{"compound": "the gas-phase reaction Zr(N(CH3)2)4 → ZrH(N(CH3)2)3 + CH3NCH2", "method": "r²SCAN+rVV10//PBE0-D3(BJ)", "remark": "not checked against measurements", "reaction enthalpy at 298 K [kJ/mol]": 193.1}
{"compound": "the gas-phase ligand exchange AlCl3 + AlH3 → AlHCl2 + AlH2Cl", "method": "CCSD(T)//ωB97X-D3(BJ)", "remark": "not checked against measurements", "reaction enthalpy at 298 K [kJ/mol]": -17.4}
{"compound": "the gas-phase reaction V(NtBu)(OiPr)3 → V(NtBu)(OH)(OiPr)2 + propene", "method": "r²SCAN-D4//PBE0-D3(BJ)", "remark": "not checked against measurements", "reaction enthalpy at 298 K [kJ/mol]": 79.4}
{"compound": "gas-phase silylation Ta((CH3)3CN)(N(CH3)2)3 + Si2H6 → Ta((CH3)3CN)(N(CH3)2)2(SiH3) + SiH3N(CH3)2", "method": "PW6B95-D3(BJ)//ωB97X-D3(BJ)", "remark": "not checked against measurements", "reaction enthalpy at 298 K [kJ/mol]": 31.9}
{"compound": "gas-phase reaction Ta(NtBu)(NEtMe)3 + NH3 → Ta(NtBu)(NH2)(NEtMe)2 + HNEtMe", "method": "ωB97M-V//PBE0-D3(BJ)", "remark": "not checked against measurements", "reaction enthalpy at 298 K [kJ/mol]": 6.5, "Gibbs energy of reaction at 298 K and 1 bar [kJ/mol]": -7, "Gibbs energy of reaction at 500 K and 1 bar [kJ/mol]": -18, "Gibbs energy of reaction at 700 K and 1 bar [kJ/mol]": -30}
{"compound": "gas-phase protolysis Si(CH3)3(N(CH3)2) + HI → SiI(CH3)3 + HN(CH3)2", "method": "ωB97M-V//ωB97X-D3(BJ)", "reaction enthalpy at 298 K [kJ/mol]": -37.4, "Gibbs energy of reaction at 100 °C and 1 bar [kJ/mol]": -43.1, "Gibbs energy of reaction at 200 °C and 1 bar [kJ/mol]": -44.9, "Gibbs energy of reaction at 300 °C and 1 bar [kJ/mol]": -46.7, "Gibbs energy of reaction at 400 °C and 1 bar [kJ/mol]": -48.4}
{"compound": "gas-phase reaction MoOF4 + N2H4 → MoO(NH2NH)F3 + HF", "method": "PW6B95-D3(BJ)//ωB97X-D3(BJ)", "remark": "the same calculation in ωB97M-V missed its lab check on transition metals' reaction enthalpies", "reaction enthalpy at 298 K [kJ/mol]": -15.9}
{"compound": "the gas-phase reaction TiF4 → TiF3 + F", "method": "r²SCAN-D4//PBE0-D3(BJ)", "reaction enthalpy at 298 K [kJ/mol]": 584.0}